1. amorphous InGaZnO$_{4}$ quenched at 3 K/ps, Ga atom (neighbours O at 1.79, 1.88 and 1.89 Å; nearest metal Zn at 2.99 Å; 1.79 Å from the defect) with the most spin in its sphere at an O vacancy (charge +1; the missing O was bonded to 2 Ga and 2 Zn; nearest metals Ga at 1.8 Å, Zn at 2.0 Å, Zn at 2.3 Å, Ga at 2.4 Å and Ga at 3.6 Å): r2SCAN (remark: not checked against measurements; a learned potential made the glass; this method's Ga and In couplings were 30 to 70% too small in two measured radicals; the isotropic part lacks core polarization; this form is never the stable one in HSE06) A$_{iso}$(⁶⁹Ga) 1327 MHz, principal value of A(⁶⁹Ga) with the smallest magnitude 1265 MHz, ⁶⁹Ga hyperfine principal value (intermediate in magnitude) 1269 MHz, ⁶⁹Ga hyperfine principal value (largest in magnitude) 1448 MHz